DFT results

Within PBEsol, a neutral Pd-on-La antisite in LaPd2As2 (I4/mmm) (25-atom cell, from the pure elements) (remark: doubtful: it includes the strain energy of another functional's geometry) is found to have a formation energy of 4.31 eV.
Within PET-OMat-S (machine-learned potential), the neutral H interstitial (H_i) in Nb2CN (Pmm2) (32-atom host supercell, chemical potentials taken from the elemental phases) is found to have a formation energy of 0.46 eV.
A neutral Si vacancy (V_Si) (next to 1 Mo, 6 Si, 4 Ti and 1 W) in Ti2WMoSi4 (titanium tungsten molybdenum silicide) (Pmm2) (32-atom host supercell, chemical potentials taken from the elemental phases) was studied in PET-MAD-S 1.6 (machine-learned potential), where its formation energy equals 1.91 eV.
Within PBEsol, a neutral Zn vacancy (V_Zn) in Ru2ZnGe (ruthenium zinc germanide) (P4/mmm) (32-atom host supercell, chemical potentials taken from the elemental phases) is found to have a formation energy of 2.57 eV.
A neutral O vacancy (V_O) (4-fold site) in hexagonal lanthanum oxide (lanthanum-rich, 30 atoms/cell) was studied in PET-OMat-S (machine-learned potential), where its formation energy equals 0.79 eV.
The neutral Li interstitial (Li_i) in Y2ScAlO6 (yttrium scandium aluminum oxide) (P-6m2) (30-atom host supercell, chemical potentials taken from the elemental phases) was studied in PBEsol, where its formation energy equals 1.21 eV.
Within r2SCAN, a neutral O interstitial in L10 NiFe (P4/mmm) (32-atom cell, Ni-rich) (remark: doubtful: it includes the strain energy of another functional's geometry) is found to have a formation energy of 0.61 eV.
The neutral C interstitial (C_i) in hR6-calcium disilicide (calcium-rich, 24 atoms/cell) was studied in r2SCAN, where its formation energy equals 2.30 eV.
A neutral W vacancy (V_W) in tungsten mononitride (P6_3mc) (tungsten-rich, 36 atoms/cell) was studied in SevenNet-l3i5 (machine-learned potential), where its formation energy equals 1.49 eV.
Within r2SCAN, neutral antisite Ta on the Ti sublattice (Ta_Ti) in TiTaNbO6 (titanium tantalum niobium oxide) (C2/m) (36-atom host supercell, chemical potentials taken from the elemental phases) (remark: doubtful: it includes the strain energy of another functional's geometry) is found to have a formation energy of 1.37 eV.
Within LDA, a neutral O vacancy (V_O) (next to 3 Al) in ScAl3O6 (scandium aluminum oxide) (Cm) (30-atom host supercell, chemical potentials taken from the elemental phases) (remark: doubtful: it includes the strain energy of another functional's geometry) is found to have a formation energy of 7.12 eV.
Within PBEsol, a neutral Si vacancy (next to 4 Si, 3 Ti and 1 Zr) in ZrTi3Si8 (Amm2) (36-atom cell, from the pure elements) is found to have a formation energy of 1.54 eV.
Neutral antisite B on the P sublattice (B_P) (site 1 of 2) in AlB2As2P (P3m1) (48-atom host supercell, chemical potentials taken from the elemental phases) was studied in PBE (remark: doubtful: it includes the strain energy of another functional's geometry), where its formation energy equals 2.01 eV.
Within PBEsol, the neutral H interstitial (H_i) in Ga3Al2P4As (Cm) (30-atom host supercell, chemical potentials taken from the elemental phases) is found to have a formation energy of 1.74 eV.
A neutral Te vacancy (site 4 of 6) in MgCd3Zn2Te6 (P3m1) (36-atom cell, from the pure elements) was studied in PBE+D3 (remark: doubtful: it includes the strain energy of another functional's geometry), where its formation energy equals 1.87 eV.
A neutral Mn vacancy (V_Mn) in MnFeP2 (manganese iron phosphide) (Pmn2_1) (32-atom host supercell, chemical potentials taken from the elemental phases) was studied in SevenNet-l3i5 (machine-learned potential), where its formation energy equals 1.35 eV.